First-principles data

Crystal  System  Theory  Result
initially bare TiN(100), then modified (N replaced by 3 F: 5.6 per nm²)  recoil ejection of F from the surface, kick along the outward normal to the F atom, which has 3 F-Ti bonds to the surface and lies 2.81 Å below the highest atom, 0.71 nm² cell at 0 K, one trajectory after a recoil of 10.77 eV  r2SCAN molecular dynamics  kinetic energy of F along the surface normal at t = 47.58 fs 2.79 eV; kinetic energy of F along the surface normal at t = 56.26 fs 2.47 eV; kinetic energy of F along the surface normal at t = 67.34 fs 2.17 eV; kinetic energy of F along the surface normal at t = 77.07 fs 1.98 eV; kinetic energy of F along the surface normal at t = 89.36 fs 1.81 eV
fluorinated monoclinic HfO2(-111), with 18.3 F per nm²  recoil ejection of F from the surface, kick 25° from the outward normal at a random open azimuth to the F atom, which has 1 F-Hf bond to the surface and is outermost, 1.31 nm² cell at 0 K, one trajectory after a recoil of 8.179 eV  r2SCAN molecular dynamics  kinetic energy of F along the surface normal at t = 7.25 fs 4.98 eV; kinetic energy of F along the surface normal at t = 14.62 fs 3.43 eV; kinetic energy of F along the surface normal at t = 23.4 fs 2.40 eV; kinetic energy of F along the surface normal at t = 35.52 fs 1.72 eV; kinetic energy of F along the surface normal at t = 47.24 fs 1.41 eV